First-principles data

Cu (Fm-3m), Mn-P pair (Mn on Cu's site and P on Cu's site), 108-site supercell by RPBE on rescaled r2SCAN geometries (remark: not checked against measurements; only an order of magnitude, with no vibrational entropy) -> common logarithm of the equilibrium pair formation constant at 100 °C (pairs over the product of unbound solutes, each normalised per host atom, at infinite dilution) 2.5, common logarithm of the equilibrium pair formation constant at 400 °C (pairs over the product of unbound solutes, each normalised per host atom, at infinite dilution) 2.0
monoclinic ZrO2 (P21/c), As on O's site, on the O site with 3 Zr neighbours at a mean 2.09 Å, net spin 1 μB at charge 0 and 0 μB at charge -1 by HISS (remark: it has rearranged away from the named sites; one charge is never the lowest (negative U)) -> ΔQ in the one-dimensional configuration coordinate diagram (0/-1) 2.20 amu^½ Å, largest atom displacement on changing charge state, 0/-1 0.16 angstrom
CH3CH2OH* dissociation to CH2CH2OH* and H* on the PhEt-covered Mo(110) surface (1.7 PhEt/nm²), 1.75 nm² cell, PhEt: ethylbenzene by RPBE//rev-vdW-DF2 (remark: the search may have missed a lower arrangement of the layer; any barrier to entering the layer is left out) -> ETS relative to the gas-phase reactant 1.18 eV
gaseous Ta(NH2)5, name: pentaamidotantalum by binary-encounter-Bethe (BEB) theory on G0W0 levels//ωB97X-D3(BJ) (remark: not checked against measurements) -> ⟨σ_ion v⟩ for Maxwellian electrons at kT_e = 2 eV 9.1e-16 m³/s, ⟨σ_ion v⟩ for Maxwellian electrons at kT_e = 3 eV 6.1e-15 m³/s, ⟨σ_ion v⟩ for Maxwellian electrons at kT_e = 5 eV 3.4e-14 m³/s, ⟨σ_ion v⟩ for Maxwellian electrons at kT_e = 10 eV 1.6e-13 m³/s
SiHCl2 on Co/Si-terminated CoSi(100) in the presence of preadsorbed CH2CHCH2 (3.4 × 10¹⁴ cm⁻²), supercell area of 1.17 nm² by r2SCAN+rVV10//rev-vdW-DF2 (remark: the same calculation in rev-vdW-DF2 missed its lab check on clean surfaces; the layer rearranges into a higher form than its reference, and a lower one may exist; the slab's lower magnetic state isn't used) -> formation energy taking HCl(g), SiH4(g) and H2(g) as reference states -2.90 eV, shift in adsorption energy vs. the clean surface (positive if weaker) 0.51 eV
beta-Ga2O3, K at the Ga position (K_{Ga}), Ga site type: 4 × O at mean 1.84 Å, spin polarization 4 μB at q = +2 and 3 μB at q = +1, metastable minimum used for q = +1 by HISS (remark: the same atoms are lower as another defect; the spin is unsure; such values missed their lab check) -> vertical PL energy, conduction band electron captured by the defect at q = +2 3.09 eV
4H-SiC (P63mc), Tc on Si's site, 4H polytype, charge -1, on the Si site with 4 C at 1.89 to 1.90 Å by r²SCAN (remark: such values missed their lab check; the frozen core may make Si's shifts 10 to 20% too large) -> average change in silicon 2p binding energy from its perfect-crystal value for 11 atoms 3.1 Å from the defect center (initial-state approximation) -0.49 eV
uncoated MgO(100) substrate, ordered monolayer of the sulfonic acid C6H6O3S (R-SO3H → RSO3* + H*, R = phenyl, H* on a surface anion), 4.55 × 10¹⁴ molecules/cm², 2 per cell by r2SCAN+rVV10 on rev-vdW-DF2 geometries (remark: not checked against measurements) -> per-molecule reaction energy ΔEr (from the uncoated surface and gaseous reactant, ΔEr < 0 favorable) -2.40 eV